Task: estimate the r2SCAN+rVV10 result for YIn3N4 (Pm-3m, #221).
Answer: density of states within about 0.4 eV of the Fermi level 0.129 states/eV per atom